Computed values

a-Al$_{2}$O$_{3}$ (7.2 OH/nm²), reaction O-H* + SiHCl3 → O-SiHCl2* + HCl, 1.11 nm² cell by rev-vdW-DF2//r²SCAN+rVV10 (remark: r2SCAN+rVV10 missed its lab check on barriers; a lower path may exist; an adduct forms first, over the path's highest saddle; one patch of a glass that a learned potential made; other bonds change too; the slab has a lower form) => transition-state energy (relative to the separated reactants, after an earlier step) -0.69 eV
a-HfO$_{2}$ (6.7 OH/nm²), reaction O-H* + LaCp3 → O-La(C5H5)2* + CpH (LaCp3 = tris(cyclopentadienyl)lanthanum), 1.19 nm² cell by ωB97M-V//r²SCAN+rVV10 (remark: not checked against measurements; one patch of a glass that a learned potential made) => ΔE, separated reactants → adsorbed products -1.94 eV, E(separated products) − E(separated reactants) -1.38 eV, desorption energy of the gaseous by-product 0.56 eV
bare TiN(100), reaction Rh(acac)3 → Rh(acac)2* + acac* (Rh(acac)3 = tris(acetylacetonato)rhodium), 1.78 nm² cell by RPBE//r²SCAN+rVV10 (remark: r2SCAN+rVV10 missed its lab check on barriers; a higher saddle may lie on the way) => ΔE‡ relative to the separated reactants -0.23 eV
α-cristobalite SiO$_{2}$(101) surface with a single-silanol density of 4.9 nm⁻², reaction O-H* + MoCl5 → O-MoCl4* + HCl at a full inhibitor layer of (dimethylamino)trimethylsilane (bound by SiMe3(NMe2) + H* → SiC3H9* + C2H7N; 2.5 per nm²), 1.63 nm² cell, gas at 10 Pa by transition-state theory on optB88-vdW//r²SCAN+rVV10 (remark: not checked against measurements; with estimated vibrations) => lg(r$_{net}$ / s⁻¹) per site, competing pathways excluded, T = 250 °C -14.2, lg(r$_{net}$ / s⁻¹) per site, competing pathways excluded, T = 400 °C -11.5, lg(r$_{net}$ / s⁻¹) per site, competing pathways excluded, T = 550 °C -9.7
bare cubic TaN(100), distorted, reaction HfCp2Cl2 → C10H9Cl2Hf* + H* (by C-H scission, with the H going to the surface's N; HfCp2Cl2 = dichlorobis(cyclopentadienyl)hafnium), 1.54 nm² cell, gas at 10 Pa by transition-state theory on rev-vdW-DF2//r²SCAN+rVV10 (remark: this method missed its lab check on sticking probabilities; a structure isn't fully relaxed; its electronic state is in doubt; the ideal slab's distortion is peculiar to this cell; with estimated vibrations) => log10 k$_{fwd}$ (k$_{fwd}$ in s⁻¹, adsorbed reactant) at 250 °C 6.3
(0001) surface of β-Si$_{3}$N$_{4}$ bearing 6.0 chlorine atoms and 6.0 NH groups per square nanometer, reaction MoCl5 → MoCl4(Cl)* + Cl* (in which the surface's Si-Cl bond parts, with what it took from the surface in brackets), 1.50 nm² cell, gas at 10 Pa by transition-state theory on HSE06-D3(BJ)//r²SCAN+rVV10 (remark: r2SCAN+rVV10 missed its lab check on sticking probabilities) => lg(r$_{net}$ / s⁻¹) per site, competing pathways excluded, T = 150 °C -17.6, lg(r$_{net}$ / s⁻¹) per site, competing pathways excluded, T = 250 °C -14.5, lg(r$_{net}$ / s⁻¹) per site, competing pathways excluded, T = 350 °C -12.3, lg(r$_{net}$ / s⁻¹) per site, competing pathways excluded, T = 450 °C -10.7
product state of O-H* + MoO$_{2}$Br$_{2}$ → O-MoO$_{2}$Br* + HBr on hydroxylated monoclinic ZrO$_{2}$($\bar{1}$11) (4.5 bridging OH nm⁻²), H2 adsorbed, 1.33 nm² cell by transition-state theory on r²SCAN+rVV10 (remark: not checked against measurements) => Arrhenius activation energy of molecular desorption at 250 °C 0.09 eV, log10(A$_{des}$ / s⁻¹) for molecular desorption at 250 °C 13.9, log10[k$_{des}$,mol (s⁻¹)] at 150 °C 12.8, log10[k$_{des}$,mol (s⁻¹)] at 250 °C 13.0
a-MoO$_{3}$ (4.1 OH nm⁻²), modelling the native oxide of molybdenum, bearing the surface product of O-H* + MoF$_{6}$ → O-MoF$_{5}$* + HF, H2 adsorbed, 1.46 nm² cell, gas at 10 Pa by transition-state theory on r²SCAN+rVV10 (remark: not checked against measurements; one patch of a glass that a learned potential made; the precursor's own reaction is doubtful) => base-10 logarithm of the equilibrium fractional coverage of the intact adsorbate at 250 °C, without reactions -7.4
bare W(110) surface, reaction ZrCp(NMe2)3 → C11H22N3Zr* + H* (by C-H scission; ZrCp(NMe2)3 = (cyclopentadienyl)tris(dimethylamido)zirconium) at a full inhibitor layer of (dimethylamino)trimethylsilane (bound by SiMe3(NMe2) → SiC5H14N* + ½ H2; 2.0 per nm²), less one molecule per cell,, 1.48 nm² cell by rev-vdW-DF2//r²SCAN+rVV10 (remark: not checked against measurements; an unconfirmed saddle) => ΔE‡ relative to the separated reactants -1.35 eV, barrier height measured from the adsorbed state 0.43 eV, transition-state energy difference between the inhibited and uninhibited surfaces (inhibited − uninhibited, each at its best site) 1.61 eV
bare Mo(110) surface, reaction [C4H9S]* + MoCp2H2 → H* + [C4H9S]MoH(C5H5)2 (MoCp2H2 = bis(cyclopentadienyl)dihydridomolybdenum) at a full inhibitor layer of butanethiol (bound by BuSH → C4H9S* + ½ H2; 5.9 per nm²), 1.54 nm² cell, gas at 10 Pa by transition-state theory on rev-vdW-DF2//r²SCAN+rVV10 (remark: not checked against measurements; a higher saddle may lie on the way; from a constrained structure, not a true saddle; the top may be a constrained point on the way into the layer; with estimated vibrations) => log10 k$_{fwd}$ (k$_{fwd}$ in s⁻¹, adsorbed reactant) at 250 °C -35.6
bare Cu(111) surface, reaction Ru(PhEt)(Et-chd) → Ru(PhEt)* + Et-chd* (Ru(PhEt)(Et-chd) = (1-ethyl-1,4-cyclohexadiene)(ethylbenzene)ruthenium) at a full inhibitor layer of acetylacetone (enol) (bound by Hacac → C5H7O2* + ½ H2; 2.7 per nm²), 1.48 nm² cell by optB88-vdW//r²SCAN+rVV10 (remark: not checked against measurements; a spectator ligand has slipped on or left its metal; an unconfirmed saddle; the inhibitors move aside, over an unknown barrier) => ΔE‡ relative to the separated reactants 1.61 eV, barrier height measured from the adsorbed state 2.57 eV, transition-state energy difference between the inhibited and uninhibited surfaces (inhibited − uninhibited, each at its best site) 1.79 eV
bare Pt(111) surface, H2 adsorbed on a full inhibitor layer of acetylacetone (enol) (bound by Hacac → C5H7O2* + ½ H2; 2.4 per nm²), 1.67 nm² cell by r²SCAN+rVV10 => change in the surface-normal dipole moment per cell on adsorption, positive if its positive end is on the vacuum side 0.00 e Å, adsorption-induced work function change 0.00 eV, zero-point energy (ZPE) contribution to the adsorption energy 0.03 eV, harmonic adsorption entropy at 250 °C and 1 bar -59 J/(mol K)